DFT (r2SCAN) run on TiSiO4 (space group P63mc), (10-10) surface, 4.8 Å film finished: surface formation energy = 1.3 J m-2
DFT (PBEsol) run on β-V2BaP4O14, tin-for-vanadium substitution, 1 in every 4 substituted finished: total spin moment ms of the cell = 7 μ_B, largest atomic spin magnetic moment = 1.862 μ_B